Calculated properties

crystal, system, method, remark, result
CH3CH2I* → CH2CH2I* + H* on Mo(110) already carrying 10.7 × 10¹⁴ O adatoms/cm², lateral cell area: 1.12 nm², harmonic transition-state theory on r²SCAN+rVV10//rev-vdW-DF2, "the same calculation in rev-vdW-DF2 missed its lab check on clean surfaces' barriers; the layer rearranges into a higher form than its reference, and a lower one may exist; the layer rearranges into a lower form than its reference; the layer has a lower arrangement that the search missed; the barrier may be too high, as the path starts above the reactants' lowest state; further bonds break past the saddle", "log10(k_rev/s⁻¹) at 300 °C, per site at unit coverages 4.8"
"Cp ligand loss, Al(CH3CH(CH2)CH3)2(C5H5)(ads) → Al(CH3CH(CH2)CH3)2(ads) + C5H5(ads), on the Al-terminated Ni2Al3(10-11) surface", -, harmonic transition-state theory on r²SCAN+rVV10//rev-vdW-DF2, the same calculation in rev-vdW-DF2 missed its lab check on barriers, "log10(k_rev/s⁻¹) at 300 °C, per site at unit coverages 3.8; log10 γ at 300 °C, γ = reaction probability per gas-surface collision 0.0"